[GGA-PBEsol] Al2CTe (space group R3m), neutral Al vacancy (4-fold site), 28-atom cell, from the pure elements: formation enthalpy = 1.92 eV
[MACE-MPA-0 (machine-learned potential)] Li6ZnO4 (space group P42/nmc), neutral O vacancy, 44-atom cell, from the pure elements: formation enthalpy = 5.50 eV
[PET-MAD-S 1.6 (machine-learned potential)] MoSe8W3 (space group Pmm2), neutral tungsten-on-selenium antisite (WSe) (site 2 of 4), relative to the pure elements, supercell of 24 atoms (remark: doubtful: it includes the strain energy of another functional's geometry): formation enthalpy = 5.22 eV
[r²SCAN] MoN (space group P63/mmc), neutral B interstitial, 32-atom cell, N-rich: formation enthalpy = 3.36 eV
[GGA-PBEsol] PtNi3Al4 (space group P4/mmm), neutral Al vacancy (13-fold site), 32-atom cell, from the pure elements: formation enthalpy = 2.00 eV
[PET-OMat-S (machine-learned potential)] Hf7ZrCN7 (space group P1), neutral N vacancy (site 5 of 7), 32-atom cell, from the pure elements: formation enthalpy = 3.41 eV
[GGA-PBEsol] Ga3Al2P5 (space group Cm), neutral P-on-Ga antisite (site 2 of 3), 30-atom cell, from the pure elements: formation enthalpy = 2.74 eV
[PBE+D3(BJ)] CdMg4Se5 (space group Cm), neutral vacancy on the selenium sublattice (VSe) (site 1 of 5), relative to the pure elements, supercell of 30 atoms (remark: doubtful: it includes the strain energy of another functional's geometry): formation enthalpy = 3.50 eV
[SCAN] As2In5NP2 (space group Cm), neutral indium-on-arsenic antisite (InAs) (site 2 of 2), relative to the pure elements, supercell of 30 atoms (remark: doubtful: it includes the strain energy of another functional's geometry): formation enthalpy = 1.83 eV
[r²SCAN] chalcopyrite CuGaTe2, neutral tellurium-on-copper antisite (TeCu), relative to the pure elements, supercell of 32 atoms (remark: doubtful: it includes the strain energy of another functional's geometry): formation enthalpy = 2.47 eV
[GGA-PBE] RuRh (space group R-3m), neutral O interstitial, 32-atom cell, Rh-rich (remark: doubtful: it includes the strain energy of another functional's geometry): formation enthalpy = 2.09 eV
[LDA] GeSb2Te4, neutral vacancy on the germanium sublattice (VGe) in a sheet, relative to the pure elements, supercell of 28 atoms (remark: doubtful: it includes the strain energy of another functional's geometry): formation enthalpy = 1.59 eV
[GGA-PBEsol] TiNbCN (space group R3m), neutral N vacancy, 28-atom cell, from the pure elements: formation enthalpy = 2.12 eV
[GGA-PBEsol] MgSe2Zn (space group P3m1), neutral vacancy on the zinc sublattice (VZn) (site 1 of 3), relative to the pure elements, supercell of 36 atoms: formation enthalpy = 3.58 eV
[r²SCAN+D3(BJ)] Mo2SSe7Ta2 (space group P3m1), neutral vacancy on the molybdenum sublattice (VMo) (site 1 of 2), relative to the pure elements, supercell of 36 atoms: formation enthalpy = 5.73 eV
[r²SCAN+D3(BJ)] Ta2Br5Cl3 (space group Cm), neutral Br vacancy (site 2 of 3), 30-atom cell, from the pure elements (remark: doubtful: it includes the strain energy of another functional's geometry): formation enthalpy = 2.44 eV
[SevenNet-l3i5 (machine-learned potential)] MgO3Zn2 (space group Cm), neutral vacancy on the oxygen sublattice (VO) (site 4 of 6), relative to the pure elements, supercell of 36 atoms: formation enthalpy = 4.11 eV
[r²SCAN+D3(BJ)] BiGaO3 (space group R3c), neutral bismuth-on-gallium antisite (BiGa), relative to the pure elements, supercell of 30 atoms: formation enthalpy = 4.55 eV
[PET-MAD-S 1.6+D3(BJ) (machine-learned potential)] BiSb3SeTe5 (space group Cm), neutral vacancy on the antimony sublattice (VSb) (site 3 of 3), relative to the pure elements, supercell of 30 atoms: formation enthalpy = 1.74 eV
[PET-OMat-S (machine-learned potential)] In2Al3P2As3 (space group Cm), neutral As-on-In antisite (next to 3 As and 1 P), 30-atom cell, from the pure elements: formation enthalpy = 1.33 eV
[GGA-PBE] Ge3Si3N8 (space group R3), neutral H interstitial, 28-atom cell, from the pure elements (remark: doubtful: it includes the strain energy of another functional's geometry): formation enthalpy = 2.56 eV
[GGA-PBEsol] CuZnO2 (space group P3m1), neutral Cu-on-Zn antisite, 36-atom cell, from the pure elements (remark: doubtful: it includes the strain energy of another functional's geometry): formation enthalpy = 2.14 eV
[PBE+D3] InGa2As3 (space group P3m1), neutral Ga vacancy (site 1 of 4), 36-atom cell, from the pure elements (remark: doubtful: it includes the strain energy of another functional's geometry): formation enthalpy = 3.20 eV
[SevenNet-0 (machine-learned potential)] diaboleite (Cl2CuH4O4Pb2), neutral vacancy on the chlorine sublattice (VCl) (4-fold site), relative to the pure elements, supercell of 26 atoms: formation enthalpy = 2.21 eV
[r²SCAN] Hg3SeTe4Zn2 (space group Cm), neutral vacancy on the zinc sublattice (VZn) (next to 3 Se and 1 Te), relative to the pure elements, supercell of 30 atoms: formation enthalpy = 1.85 eV
[LDA] HfGe2SiO8 (space group P2), neutral O vacancy (next to 1 Ge, 1 Hf and 1 Si), 24-atom cell, from the pure elements (remark: doubtful: it includes the strain energy of another functional's geometry): formation enthalpy = 6.07 eV
[LAK] Pb5Se8Sn3 (space group P2/m), neutral vacancy on the selenium sublattice (VSe) (site 3 of 5), relative to the pure elements, supercell of 32 atoms (remark: doubtful: it includes the strain energy of another functional's geometry): formation enthalpy = 1.83 eV
[PBE+D3(BJ)] Sn2SSeTe2 (space group P3m1), neutral Te vacancy (site 1 of 2), 24-atom cell, from the pure elements: formation enthalpy = 0.63 eV
[PET-MAD-S 1.6 (machine-learned potential)] Ag2NiSn (space group P4/nmm), neutral vacancy on the silver sublattice (VAg) (13-fold site), relative to the pure elements, supercell of 32 atoms: formation enthalpy = 0.53 eV
[PET-OMat-S (machine-learned potential)] Zr4CN3 (space group C2/m), neutral Zr vacancy (next to 2 C and 4 N), 32-atom cell, from the pure elements: formation enthalpy = 5.87 eV
[GGA-PBE] AsGa2P (space group F-43m), neutral phosphorus-on-gallium antisite (PGa) (next to 4 P), relative to the pure elements, supercell of 32 atoms (remark: doubtful: it includes the strain energy of another functional's geometry): formation enthalpy = 2.66 eV
[r²SCAN] Mg3Sn (space group Pm-3m), neutral magnesium-on-tin antisite (MgSn), Sn-rich environment, 32 atoms per supercell (remark: doubtful): formation enthalpy = 0.88 eV